Ni2ZrAl in Fm-3m by HSE (remark: not checked against measurements; the lattice has imaginary phonons at 295 K in one or more functionals; this method has a lower state, which isn't used) => product ρλ of resistivity and mean free path (constant mean free path) 9.97 ×10⁻¹⁶ Ω m²